According to r2SCAN+rVV10, the AsSe2(001) surface (#5) (terminated by Se over AsSe, from the bulk band edges) has an E_vac − E_CBM of 3.9 eV.
According to r2SCAN+rVV10, the (11-20) facet of magnesium cadmium sulfide MgCd4S5 (#160) (terminated by MgCd4S5 over MgCd4S5) has a vertical relaxation of surface cadmium (negative towards the centre of the slab) of -0.42 angstrom and a vertical relaxation of surface magnesium (negative towards the centre of the slab) of -0.45 angstrom.